Computed values

| formula | space group | case | functional | remark | result |
|---|---|---|---|---|---|
| HfTa2N | P4/nmm | (100) facet, film thickness 6.5 Å | DFT (PBEsol) | - | specific surface energy 2.81 J m-2 |
| HfNbSn | I4/mmm | (001) surface, 7.6 Å film | r²SCAN+rVV10 | - | WF 3.95 eV |
| Ta2WSi2 | P4/mbm | - | DFT (PBEsol) | - | elastic stiffness constant C33 311.0 GPa; elastic stiffness constant C44 162.7 GPa; Poisson's ratio νH in the Hill approximation 0.267; polycrystalline P-wave velocity 5.577 km s⁻¹; polycrystalline shear wave velocity 3.146 km s⁻¹; Debye temperature derived from elastic moduli 422.4 K |
| CrMo2Au12 | I4/m | - | DFT (PBEsol) | - | electronic DOS in a window of about ±0.4 eV centered on the Fermi energy 0.676 states/eV per atom; spin polarization near the Fermi level 42.12 %; highest spin magnetic moment among all atomic sites 3.518 μB; alloy formation enthalpy from the I4/m parent compounds CrAu4 and MoAu4 -23.11 meV per atom |
| Mg3Ag3Zn2 | Immm | (100) facet, film thickness 8.3 Å | HSEsol | doubtful: it includes the strain energy of another functional's geometry | specific surface energy 1.11 J m-2 |
| NbPd9Ag2 | P4/mmm | Li substituting for Ag, 1 of 4 replaced | PET-OMAD-S (machine-learned potential) | - | ΔE_sub -0.89 eV |
| In4Ga2N5As | P1 | neutral Ga self-interstitial, 24-atom supercell, elemental reference states | BEEF-vdW | doubtful: it includes the strain energy of another functional's geometry | E_f 3.36 eV |
| chalcopyrite cadmium tin arsenide | - | Te substituting for As, 1 of 20 replaced | DFT (PBEsol) | doubtful | ΔE_sub 0.03 eV |
| Hf4RhPd | Cmmm | - | DFT (r2SCAN) | - | V/N 18.9 Å^3/atom |
| KLiMgO2 | C2/m | neutral Mg vacancy, 30-atom supercell | PBEsol+SOC | - | calculated maximum gap around the Fermi energy 3.361 eV; calculated gap between the highest occupied and lowest unoccupied levels 0.000 eV |
| YRhGa | Pnma | (010) facet, film thickness 8.5 Å | hybrid DFT (HSE06) | - | calculated bandgap 0.00 eV |
| NbV5Mo2 | I4/mmm | - | DFT (r2SCAN) | - | cell length a 6.132 Å; length of lattice vector c 6.118 Å |
| Pd5Ni2 | I4/mmm | (100) facet, film thickness 4.0 Å | DFT (r2SCAN) | - | WF 4.55 eV |
| InSiO3 | P-31m | - | hybrid DFT (HSE06) | - | V/N 13.5 Å^3/atom |
| YPd2Au8 | - | thin film exposing the (100) face, thickness ≈ 7 Å, indices referred to the ordered cell, Ag substituted for the outermost Au | MVS | - | calculated bandgap 0.00 eV |
| ZrTi2C3 | I4/mmm | (110) facet, film thickness 4.4 Å | hybrid DFT (HSE06) | doubtful: it includes the strain energy of another functional's geometry | specific surface energy 1.71 J m-2 |